Within PBEsol, the (001) surface of CuZn2As2O8 in P-1 (18.8 Å film) is found to have a surface energy σ of 0.29 J/m².

Within PBE, the (010) surface of TaNbC2 in C2/m (6.3 Å film) (remark: doubtful: it includes the strain energy of another functional's geometry) is found to have a surface energy σ of 3.21 J/m².

Within LDA, neutral oxygen at an interstitial site (O_i) in rhombohedral Mg-Ag compound MgAg in R-3m, No. 166 (32 atoms per supercell) is found to have a largest host-atom relaxation distance of 0.179 angstrom.

tetragonal Ca2AsH in P4/mmm, No. 123 was studied in PBE, where its calculated max. energy gap near E_F equals 0.219 eV and its calculated E_LUMO − E_HOMO equals 0.000 eV.

The neutral manganese vacancy (V_Mn) in 4H-BaMnO3 (40 atoms per supercell) was studied in PBEsol (remark: not the ground state), where its total spin moment m_s of the cell equals 17 μB and its largest atomic spin magnetic moment equals 2.108 μB.

Within PBEsol, a (11-20) slab of trigonal Ga2PAs in P3m1, No. 156 (3.9 Å slab) is found to have an E_vac − E_CBM of 3.84 eV.

The neutral tellurium vacancy (V_Te) (site 2 of 2) in monoclinic Mg5Se2Te3 in C2/m, No. 12 (40-atom supercell, referenced to the pure elements) was studied in MACE-MPA-0 (machine-learned potential), where its energy of formation equals 2.32 eV.

A (11-20) slab of rhombohedral nickel cobalt silicide (NiCoSi4) in R-3m, No. 166 (5.7 Å slab) was studied in PBE, where its mean NN distance equals 2.312 angstrom, its distance between the top and bottom atomic planes of the slab equals 3.867 angstrom and its shortest nearest-neighbor distance equals 2.294 angstrom.

Within r2SCAN, a sheet of MoSTe in R3m (1 layer) (remark: doubtful) is found to have an E_vac − E_CBM of 3.42 eV.

monoclinic titanium platinum silicide (TiPtSi2) in P21/m, No. 11 was studied in PBEsol, where its V/N equals 15.3 A^3/atom.

Within PBE, Mg2SnGeO6 in R3 is found to have an E_form of -2.07 eV per atom.

Within LDA, neutral hydrogen at an interstitial site (H_i) in graphite (C) in P63/mmc, No. 194 (36 atoms per supercell) (remark: doubtful: the moment doesn't fit the electron count, so bands are partly filled on this k-mesh) is found to have a total spin moment m_s of the cell of 0.601 μB and a largest atomic spin magnetic moment of 0.109 μB.

Within PBE, O substituting for N in HfWN2 in P-6m2 (1 in 18) is found to have an a-axis lattice constant of 2.976 angstrom, a lattice constant c of 5.730 angstrom, a ⟨d⟩ from the doped site to its 7 NNs of 2.353 angstrom and an atomic volume change ΔΩ/Ω_0 of 0.290 %.

Within MACE-MPA-0+D3(BJ) (machine-learned potential), monoclinic Ga4Se3S in Cm, No. 8 is found to have a bulk modulus B_0 of 37 GPa.

tetragonal ruthenium cobalt silicide (Ru2Co3Si5) in P4/mmm, No. 123 was studied in PBEsol, where its E_form equals -0.58 eV per atom.

PtCu3Sn4 in P2/m was studied in PBE, where its mean density of states in a window of roughly ±0.4 eV centred on E_F equals 0.368 states/eV per atom.

Within PBE, triclinic Mg7Ge7C2N12 in P-1, No. 2 (two solute atoms near each other) (remark: doubtful: it includes the strain energy of another functional's geometry) is found to have an E(pair) − E(isolated defects) of -0.585 eV.

A (100) slab of tetragonal ScCu2PS2 in I4/mmm, No. 139 (7.3 Å slab) was studied in PBEsol, where its work function Φ equals 5.82 eV.

A (100) slab of orthorhombic tungsten titanium oxide (WTiO4) in Cmmm, No. 65 (13.3 Å slab) was studied in PBE, where its work function Φ equals 4.78 eV.

A (110) surface slab of Co-Fe compound CoFe (thickness t ≈ 10 Å) was studied in PBE, where its mean density of states in a window of roughly ±0.2 eV centred on E_F equals 0.657 states/eV per atom, its spin polarisation in the vicinity of the Fermi level equals -55.18 % and its largest atomic spin magnetic moment equals 2.848 μB.

Within LDA, a (100) slab of Fe2AlB2 MAB phase (7.2 Å slab) is found to have a total magnetic moment per atom of 0.30 μ_B/atom.

A (100) slab of alpha-cristobalite SiO2 in P41212, No. 92 (12.7 Å slab) was studied in PBE0@PBE, where its IP equals 8.69 eV. As measured, SiO2 (amorphous) has an ionisation energy of 9.4 eV.

A nanosheet of rhombohedral gallium telluride (GaTe) in R3m, No. 160 (2 layers thick) was studied in SCAN (remark: doubtful), where its E_vac − E_CBM equals 4.01 eV.

Within PBEsol, a bromine substitutional on tellurium (Br_Te) in tetragonal LiSbTe2 in P-421m, No. 113 (substitution level 1/16) is found to have a calculated E_LUMO − E_HOMO of 0.000 eV.

The (10-10) surface of wurtzite AlAs in P63mc (10.5 Å film) was studied in PBE+D3(BJ) (remark: doubtful: it includes the strain energy of another functional's geometry), where its surface energy σ equals 0.86 J/m².

rhombohedral GaBN2 in R3m, No. 160 was studied in PBEsol, where its calculated E_gap equals 2.79 eV.

A nanosheet of rhombohedral iron chloride (FeCl2) in R-3m, No. 166 (4 layers thick) was studied in LDA, where its work function Φ equals 5.35 eV.

Within PBEsol, a (11-20) slab of 2H-GaP (15.3 Å slab) is found to have a surface energy σ of 0.79 J/m². As measured, GaP (F-43m) has a surface energy of 2.6 J/m² (single crystal, (100) face, indentation bend fracture).

orthorhombic Sn2SiGeO8 in Immm, No. 71 was studied in r2SCAN, where its harmonic mean of the directional hole effective masses equals 1.375 m0, its G_Hill equals 126.7 GPa, its E_Hill equals 323.9 GPa, its highest Gamma-point phonon wavenumber of the calculated cell equals 834.7 cm^-1 and its mixing enthalpy with respect to Cmmm SnSiO4 and Cmmm SnGeO4 equals 3.121 meV per atom.

Within LDA, a silver substitutional on cadmium (Ag_Cd) in tetragonal cadmium zinc telluride (CdZnTe2) in P-4m2, No. 115 (25% Ag substitution) is found to have an a-axis lattice constant of 4.342 angstrom, a lattice constant c of 6.243 angstrom, a ⟨d⟩ from the doped site to its 4 NNs of 2.683 angstrom and an atomic volume change ΔΩ/Ω_0 of -1.924 %.

orthorhombic Ta-Re compound TaRe in Cmmm, No. 65 was studied in LDA, where its a-axis lattice constant equals 3.143 angstrom, its lattice parameter b equals 4.508 angstrom and its lattice constant c equals 4.407 angstrom.

Ta substituting for Nb in NbS2 in P63/mmc (1 in 8) was studied in PBE+D3(BJ) (remark: doubtful: the cells may differ in a second way, such as a distortion that only some of them made, so their differences needn't come from the stated change), where its mean density of states in a window of roughly ±0.4 eV centred on E_F equals 0.654 states/eV per atom.